Crystal, System, Method, Remark, Passivation reaction energy (negative if exothermic) exchanging atoms with hcp Zn and α-Ga (Fermi level at mid-gap of GaN) [eV]
"N_3≡Zn configuration, Zn substituting for the dangling-bond Ga, near the interface of Si3N4 on the polar GaN faces", "0.6 Å into the GaN from interface 1, the Ga face, (0001), of GaN against Si3N4", DFT (r2SCAN), one site in one model; not checked against measurements, 0.46